First-principles data

compound & space group & system & lab value & method & result \\
\hline
CdPbO2 & No. 99 & - & - & r²SCAN+rVV10 & lattice constant a 4.210 Å; lattice constant c 11.87 Å; density 8.323 g/cm³; mean distance to the nearest neighbour 2.269 Å; mean distance from Cd to its 4 nearest neighbours 2.193 Å \\
TaTi3Si4 & Pmmm & As substituting for Si (site 2 of 2), 6.25% As & - & PBEsol & lattice constant a 3.553 Å; lattice constant b 4.430 Å; lattice constant c 7.463 Å; mean distance from the doped site to its 12 nearest neighbours 2.838 Å; change in volume per atom 1.369 % \\
HfTi2GeO8 & No. 10 & F incorporated on the O sublattice (FO) (next to 1 Ge and 2 Ti), 1 out of 16 & - & PBE & lattice constant a 4.692 Å; lattice constant b 3.039 Å; lattice constant c 9.388 Å; mean distance from the doped site to its 3 nearest neighbours 2.138 Å; change in volume per atom 1.664 % \\
SiSn & No. 38 & - & - & PBE & lattice constant a 4.275 Å; lattice constant b 8.579 Å; lattice constant c 12.19 Å; density 4.364 g/cm³; mean distance to the nearest neighbour 2.577 Å; shortest distance between two atoms other than H 2.486 Å \\
NbWSi4 & No. 12 & - & - & PBE & lattice constant a 8.677 Å; lattice constant b 3.256 Å; lattice constant c 6.521 Å; density 7.563 g/cm³; mean distance to the nearest neighbour 2.653 Å; β of the conventional cell 112.0 ° \\
Li2HfMoO6 & No. 146 & - & - & PBEsol & lattice constant a 5.149 Å; lattice constant c 13.77 Å \\
Sc3InN4 & P4/mmm & Pb substituting for In, 1 in 4 & - & PBEsol & lattice constant a 3.202 Å; lattice constant c 9.166 Å; mean distance from the doped site to its 6 nearest neighbours 2.352 Å; change in volume per atom 1.585 % \\
Te2GeO6 & No. 14 & - & - & PBEsol & lattice constant a 5.246 Å; lattice constant b 6.888 Å; lattice constant c 8.932 Å; density 5.288 g/cm³; mean distance to the nearest neighbour 1.895 Å; β of the conventional cell 124.4 ° \\
Al6Sb5As & No. 6 & - & - & PBEsol & lattice constant a 7.452 Å; lattice constant b 4.309 Å; lattice constant c 10.53 Å \\
Na2TaNbO6 & R3 & Hf substituting for Ta, 1 in 4 & - & PBEsol & lattice constant a 5.361 Å; lattice constant c 15.62 Å; mean distance from the doped site to its 6 nearest neighbours 2.067 Å; change in volume per atom 0.847 % \\
In3GaSb4 & P3m1 & - & - & PBEsol & lattice constant a 4.527 Å; lattice constant c 14.93 Å \\
In4SbP3 & No. 215 & - & - & LDA & lattice constant a 5.992 Å; density 5.202 g/cm³; mean distance to the nearest neighbour 2.576 Å; mean distance from In to its 4 nearest neighbours 2.597 Å \\
HfTiGeSi3 & No. 5 & - & - & PBE & lattice constant a 4.989 Å; lattice constant b 8.555 Å; lattice constant c 5.071 Å; density 6.751 g/cm³; mean distance to the nearest neighbour 2.620 Å; β of the conventional cell 119.4 ° \\
Ge3Si5 & No. 1 & P incorporated on the Si sublattice (PSi) (site 5 of 5), 1 out of 20 & - & PBEsol & lattice constant a 3.945 Å; lattice constant b 6.308 Å; lattice constant c 7.345 Å; mean distance from the doped site to its 4 nearest neighbours 2.337 Å; change in volume per atom -0.570 % \\
NbWSe4 & No. 187 & P incorporated on the Se sublattice (PSe) (next to 3 W), 1 out of 16 & - & r²SCAN+D3(BJ) & lattice constant a 3.383 Å; lattice constant c 12.79 Å; mean distance from the doped site to its 3 nearest neighbours 2.405 Å; change in volume per atom -0.565 % \\
In2TeSe & No. 31 & - & - & r²SCAN+D3(BJ) & lattice constant a 4.182 Å; lattice constant b 17.49 Å; lattice constant c 7.191 Å \\
YAlN2 & No. 166 & Hg incorporated on the Y sublattice (HgY), 1 out of 7 & - & r2SCAN & lattice constant a 3.173 Å; lattice constant c 15.60 Å; mean distance from the doped site to its 6 nearest neighbours 2.408 Å; change in volume per atom -0.612 % \\
InB2N3 & Cmc21 & Be substituting for B (site 2 of 2), 1 in 16 & - & PBEsol & lattice constant a 2.773 Å; lattice constant b 16.18 Å; lattice constant c 4.465 Å; mean distance from the doped site to its 4 nearest neighbours 1.758 Å; change in volume per atom 0.879 % \\
silver diphosphide & No. 14 & Se incorporated on the P sublattice (SeP) (5-fold site), 1 out of 16 & - & PBEsol & lattice constant a 6.276 Å; lattice constant b 5.070 Å; lattice constant c 7.769 Å; mean distance from the doped site to its 5 nearest neighbours 2.636 Å; change in volume per atom 2.062 % \\
Be3PBi & No. 25 & - & - & PBE & lattice constant a 3.639 Å; lattice constant b 3.859 Å; lattice constant c 5.864 Å; density 5.384 g/cm³; mean distance to the nearest neighbour 2.279 Å; mean distance from Bi to its 6 nearest neighbours 2.567 Å \\
Cu2WS2Se2 & No. 3 & - & - & PBE+D3(BJ) & lattice constant a 5.245 Å; lattice constant b 5.445 Å; lattice constant c 5.451 Å; density 5.686 g/cm³; mean distance to the nearest neighbour 2.298 Å; β of the conventional cell 90.79 ° \\
Cd2SeTe & No. 160 & Sb incorporated on the Te sublattice (SbTe), -1.2% (0001) biaxial strain ({111} of the parent cubic lattice), 1 out of 7 replaced & - & PBE & lattice constant a 4.479 Å; lattice constant c 22.50 Å; mean distance from the doped site to its 4 nearest neighbours 2.767 Å; change in volume per atom 0.409 % \\
MnFe7N2 & P4/mmm & - & - & PBE & lattice constant a 3.810 Å; lattice constant c 7.576 Å \\
3R-MoSSe & - & - & - & PBE+D3(BJ) & lattice constant a 3.215 Å; lattice constant c 18.37 Å; density 6.271 g/cm³; mean distance to the nearest neighbour 2.443 Å; mean spacing of the layers 6.122 Å \\
CsCl-type ruthenium monosilicide & No. 221 & Ga incorporated on the Si sublattice (GaSi), 1 out of 16 & - & r2SCAN & lattice constant a 2.920 Å; mean distance from the doped site to its 8 nearest neighbours 2.569 Å; change in volume per atom 0.350 % \\
In6P4AsSb & Cm & - & - & r2SCAN & lattice constant a 22.21 Å; lattice constant b 4.276 Å; lattice constant c 7.411 Å; β of the conventional cell 109.4 ° \\
chalcopyrite ZnSnP2 & I-42d & - & a = 5.65, c = 11.3 Å (chalcopyrite, 298 K) & LDA & lattice constant a 5.571 Å; lattice constant c 11.15 Å \\
Sn3GeO8 & No. 71 & - & - & PBE & lattice constant a 6.324 Å; lattice constant b 6.715 Å; lattice constant c 6.732 Å \\
lithium gallium telluride & No. 160 & Hg incorporated on the Li sublattice (HgLi), x_Hg = 14.3% & - & PBE & lattice constant a 4.454 Å; lattice constant c 21.81 Å; mean distance from the doped site to its 4 nearest neighbours 2.882 Å; change in volume per atom 1.957 % \\
Pd5GaAs & P4/mmm & Ge substituting for Ga, 1 in 4 & - & PBEsol & lattice constant a 3.933 Å; lattice constant c 6.850 Å; mean distance from the doped site to its 12 nearest neighbours 2.755 Å; change in volume per atom 0.180 % \\
zinc-blende gallium(III) arsenide & No. 216 & Si incorporated on the As sublattice (SiAs), 1 out of 16 & - & PBE & lattice constant a 5.738 Å; mean distance from the doped site to its 4 nearest neighbours 2.410 Å; change in volume per atom -0.322 % \\
CoNi2Si6 & No. 71 & - & - & PBEsol & lattice constant a 3.783 Å; lattice constant b 5.332 Å; lattice constant c 11.35 Å \\